DFT results

PBE0 run on orthorhombic perovskite calcium zirconate (remark: without LO-TO splitting) finished: highest Γ-point phonon frequency = 783 cm-1
r²SCANh run on anti-Ruddlesden–Popper Ca4As2O (I4/mmm, No. 139) (remark: without LO-TO splitting) finished: highest Γ-point phonon frequency = 432 cm-1